Computed values

Crystal  Symmetry  Method  Result
Th2TcAuSnTe  R3m  HSE  computed smallest direct band-gap energy E_g,dir 0.51 eV
Ruddlesden-Popper Sr2MoO4  -  r2SCAN+rVV10  volumetric mass density 5.66 g/cm³; decomposition energy (negative if stable) -6 meV/atom; cohesive energy of the solid 5.85 eV/atom; Fermi-level density of states 0.14 per eV per atom
Co2HfSnO6  I4122  r2SCAN+U+rVV10  mean atomic volume 12 Å³ per atom
Cs6BaCl8(110) surface  Fm-3m  r²SCAN  E_surf 0.2 J m⁻²
TiTcO4  I41md  HSE  computed smallest direct band-gap energy E_g,dir 1.76 eV
Zn3Fe2Al4Te12  I-42m  r2SCAN+rVV10  heat of formation -0.4 eV/atom
BaRh2SiS6  C2  r²SCAN  total magnetic moment per atom 0.0 μB per atom
Hf25Te52  P-3  rev-vdW-DF2  mean atomic volume 30 Å³ per atom